Simulation summary

We ran HSE06 with spin-orbit coupling where it matters, at 300 K on indium antimonate (space group I4_1md) and found that its HSE06 electron DOS mass is 0.25 m₀.